DFT results

CuAs2 (space group #29), temperature: 600, bands: hse06, carriers: electrons, doping: 19 by phonons at Γ and the response to a field (r2SCAN) -> static relative permittivity supplied to AMSET 19.2, effective phonon energy for polar optical scattering 18 meV
β-ruthenium tetraphosphide (space group #2), temperature: 600, bands: hse06, carriers: holes, doping: 19 by phonons at Γ and the response to a field (r2SCAN) -> static relative permittivity supplied to AMSET 19.0, effective phonon energy for polar optical scattering 39 meV
MgCdSb4 (space group F222), temperature: 600, bands: hse06, carriers: electrons, doping: 19 by phonons at Γ and the response to a field (r2SCAN+rVV10) -> static relative permittivity supplied to AMSET 19.7, effective phonon energy for polar optical scattering 13 meV
tungsten diselenide (space group #194), temperature: 600, bands: hse06, carriers: holes, doping: 19 by phonons at Γ and the response to a field (r2SCAN+rVV10) -> static relative permittivity supplied to AMSET 11.8, effective phonon energy for polar optical scattering 33 meV
tin disulfide (space group #227) by phonons at Γ and the response to a field (r2SCAN) -> static relative permittivity supplied to AMSET 12.6, effective phonon energy for polar optical scattering 33 meV
GaZnSbTe (space group #26), temperature: 600, bands: hse06, carriers: electrons, doping: 19 by phonons at Γ and the response to a field (r2SCAN) -> static relative permittivity supplied to AMSET 13.6, effective phonon energy for polar optical scattering 23 meV
PdAsSe (space group #60), temperature: 600, bands: hse06, carriers: electrons, doping: 19 by phonons at Γ and the response to a field (r2SCAN+rVV10) -> static relative permittivity supplied to AMSET 17.4, effective phonon energy for polar optical scattering 19 meV
AuAgAs2Te2 (space group #5) by phonons at Γ and the response to a field (r2SCAN+rVV10) -> static relative permittivity supplied to AMSET 26.4, effective phonon energy for polar optical scattering 12 meV